Crystal  System  Theory  Remark  Maximum of the total ionization cross section σ_ion(E) for electron collisions [Å²]  Energy of the electron-impact ionisation cross-section maximum [eV]
gaseous B(OH2)  name: aquaboron  binary-encounter-Bethe (BEB) theory on Hartree-Fock orbitals with an ωB97M-V threshold  not checked against measurements  5.39  62
gaseous W(tBu)F5  name: (tert-butyl)pentafluorotungsten  binary-encounter-Bethe (BEB) theory on Hartree-Fock orbitals with an ωB97M-V threshold  not checked against measurements; Hartree-Fock's electronic state may differ from DFT's  17.3  99
gaseous WF6(NMe3)  name: hexafluoro(trimethylamine)tungsten  binary-encounter-Bethe (BEB) theory on Hartree-Fock orbitals with an ωB97M-V threshold  not checked against measurements; Hartree-Fock's electronic state may differ from DFT's  17.9  105
gaseous InH3(C2H4)  name: (ethylene)trihydridoindium  binary-encounter-Bethe (BEB) theory on Hartree-Fock orbitals with an ωB97M-V threshold  not checked against measurements  10.5  71
gaseous InCl2(NEtMe)  name: dichloro(ethylmethylamido)indium  binary-encounter-Bethe (BEB) theory on Hartree-Fock orbitals with an ωB97M-V threshold  not checked against measurements  19.7  76
gaseous ZrCl2I  name: dichloroiodozirconium  binary-encounter-Bethe (BEB) theory on Hartree-Fock orbitals with an ωB97M-V threshold  not checked against measurements; Hartree-Fock's electronic state may differ from DFT's  15.2  64
gaseous PH2(NH2)  name: aminophosphine  binary-encounter-Bethe (BEB) theory on Hartree-Fock orbitals with an ωB97M-V threshold  not checked against measurements  6.83  68
gaseous InF3(PMe3)  name: trifluoro(trimethylphosphine)indium  binary-encounter-Bethe (BEB) theory on Hartree-Fock orbitals with an ωB97M-V threshold  not checked against measurements  16.7  93